{"compound": "PbTi₃O₇(001) (P2₁/m) grown on GaP(111)A (F4̄3m), fit 3", "method": "r2SCAN+rVV10", "work of separation W_sep [J/m^2]": 1.15, "shortest distance across the interface [angstrom]": 1.82, "interfacial dipole energy [eV]": 0.410}
{"compound": "CaGa₄O₇(100) (C2/c) grown on SnO₂(101) (P4₂/mnm)", "method": "r2SCAN+rVV10", "work of separation W_sep [J/m^2]": 2.45, "shortest distance across the interface [angstrom]": 1.91, "interfacial dipole energy [eV]": -0.791}
{"compound": "Ag(111) on Al2O3(100) (β-gallia structure)", "method": "r2SCAN+rVV10 with HSE06 band edges", "Schottky barrier Φ_n [eV]": 2.66, "experiment": "Ag on Al2O3: Schottky barrier for electrons = 2.71 eV (film, 77 K, 2.5 nm thermally grown AlOx tunnel barrier, Fowler-Nordheim tunnelling onset)"}
{"compound": "RbIO₃(112̄0) (R3m) grown on BaTiO₃(110) (P4mm)", "method": "r2SCAN+rVV10", "work of separation W_sep [J/m^2]": 0.799, "shortest distance across the interface [angstrom]": 2.12, "interfacial dipole energy [eV]": -0.332}
{"compound": "Pd(111) (Fm3̄m) grown on Ta₂O₅(100) (C2/c)", "method": "r2SCAN+rVV10", "shortest distance across the interface [angstrom]": 2.11, "interfacial dipole energy [eV]": 0.143}
{"compound": "Pm-3m Ti3AlN(111) on P63/mmc TiSe(10-10)", "method": "r2SCAN+rVV10", "work of separation W_sep [J/m^2]": 2.62, "shortest distance across the interface [angstrom]": 2.45, "work function of Ti₃AlN minus that of TiSe [eV]": 0.601}
{"compound": "monolayer ZrNCl stacked on monolayer PbI₂", "method": "r2SCAN+rVV10", "interlayer binding energy per unit area [meV/Å^2]": 9.59, "interface spacing [angstrom]": 3.53, "interface dipole potential step [eV]": -0.0301}
{"compound": "Pnma YAlO3(110) on Fm-3m Be2C(111)", "method": "r2SCAN+rVV10 with HSE06 band edges", "band offset VBM(YAlO₃) − VBM(Be₂C) [eV]": -4.97, "band offset CBM(YAlO₃) − CBM(Be₂C) [eV]": 0.473}
{"compound": "Hf₃AlN(001) (Cmcm) grown on AlGaAs₂(112) (P4̄m2) [zincblende (110)]", "method": "r2SCAN+rVV10", "remark": "this method failed a lab check: work of separation", "work of separation W_sep [J/m^2]": 2.01}
{"compound": "monolayer CdPSe₃ stacked on monolayer MoTe₂", "method": "HSE06 with r2SCAN's spin-orbit shift", "theoretical band gap of MoTe₂ [eV]": 1.37, "theoretical band gap of CdPSe₃ [eV]": 2.37}
{"compound": "Sb₂S₃(100) (Pnma) grown on K₂HgO₂(001) (I4/mmm)", "method": "r2SCAN+rVV10", "work of separation W_sep [J/m^2]": 0.214, "shortest distance across the interface [angstrom]": 3.30, "interfacial dipole energy [eV]": 0.954}
{"compound": "CuBS₂(101) (I4̄2d)/Ba₂ZnBi₂(010) (Ibam) heterointerface", "method": "r2SCAN+rVV10 with HSE06 band edges", "band offset VBM(CuBS₂) − VBM(Ba₂ZnBi₂) [eV]": -1.73, "band offset CBM(CuBS₂) − CBM(Ba₂ZnBi₂) [eV]": 0.970}
{"compound": "Ge2 Ni2 Pr1", "space_group": "I4/mmm, No. 139", "method": "r²SCAN", "theoretical density [g cm⁻³]": 7.93, "signed distance to the hull of all other phases (positive above) [meV/atom]": -48, "density of states at the Fermi level [per eV per atom]": 0.68}
{"compound": "Tl(0001) (P6₃/mmc) grown on MoTe₂(0001) (P6₃/mmc)", "method": "r2SCAN+rVV10", "remark": "this method failed a lab check: work of separation", "work of separation W_sep [J/m^2]": 0.545}
{"compound": "GaN–ErYO₃ interface", "method": "r2SCAN with hybrid band edges", "remark": "a learned potential made the glass; this method failed a lab check: barrier for electrons; 4f levels left out", "electron tunneling barrier [eV]": 1.25}
{"compound": "Pbca HfO2(010) on Fm-3m Cs2ZrCl6(100)", "method": "r2SCAN+rVV10 with HSE06 band edges", "band offset VBM(HfO₂) − VBM(Cs₂ZrCl₆) [eV]": -0.274, "band offset CBM(HfO₂) − CBM(Cs₂ZrCl₆) [eV]": 0.812}
{"compound": "Cs(110) (Im3̄m) grown on Sn(101) (I4₁/amd)", "method": "r2SCAN+rVV10", "work of separation W_sep [J/m^2]": 0.825, "shortest distance across the interface [angstrom]": 3.66, "work function of Cs minus that of Sn [eV]": -2.10}
{"compound": "beta-Ga₂O₃", "method": "DD-r2SCANH with spin-orbit coupling", "theoretical band-gap energy [eV]": 5.50, "experiment": "band gap = 4.6 eV (β)"}
{"compound": "Cu₂O(111) (Pn3̄m) covered by NbSe₂(0001) (P6₃/mmc)", "method": "r2SCAN+rVV10 with HSE06 band edges", "remark": "this method failed a lab check: a barrier's change between two metals on one substrate", "Schottky barrier Φ_n [eV]": 1.12, "Schottky barrier Φ_p [eV]": 0.833}
{"compound": "P-4m2 CdZnTe2(100) [zincblende (110)] on I-42m Zr3GeO8(101)", "method": "r2SCAN+rVV10 with HSE06 band edges", "band offset VBM(CdZnTe₂) − VBM(Zr₃GeO₈) [eV]": 3.13, "band offset CBM(CdZnTe₂) − CBM(Zr₃GeO₈) [eV]": -1.05}
{"compound": "GaSb(110) (F4̄3m)/TlBiS₂(101̄4) (R3̄m) heterointerface", "method": "r2SCAN+rVV10 with HSE06 band edges", "band offset VBM(GaSb) − VBM(TlBiS₂) [eV]": 0.758, "band offset CBM(GaSb) − CBM(TlBiS₂) [eV]": 0.976}
{"compound": "InGaAs (12.5% In)/GaAsP (25% P) heterostructure, (001) orientation, at the in-plane lattice constant of GaAs", "method": "HSE06+SOC", "band offset CBM(GaAs₀.₇₅P₀.₂₅) − CBM(In₀.₁₂₅Ga₀.₈₇₅As) [eV]": 0.286, "band offset VBM(In₀.₁₂₅Ga₀.₈₇₅As) − VBM(GaAs₀.₇₅P₀.₂₅) [eV]": 0.131, "theoretical band gap of In₀.₁₂₅Ga₀.₈₇₅As [eV]": 1.09, "theoretical band gap of GaAs₀.₇₅P₀.₂₅ [eV]": 1.51}
{"compound": "Cu(111) (Fm3̄m) grown on Ti₂AlC(0001) (P6₃/mmc)", "method": "r2SCAN+rVV10", "work of separation W_sep [J/m^2]": 4.23, "shortest distance across the interface [angstrom]": 2.44, "work function of Cu minus that of Ti₂AlC [eV]": 0.0828}
{"compound": "P-4m2 AlGaAs2(100) [zincblende (110)] on Fd-3m Si(110), fit 2", "method": "r2SCAN+rVV10 with HSE06 band edges", "band offset VBM(AlGaAs₂) − VBM(Si) [eV]": -0.196, "band offset CBM(AlGaAs₂) − CBM(Si) [eV]": 0.438}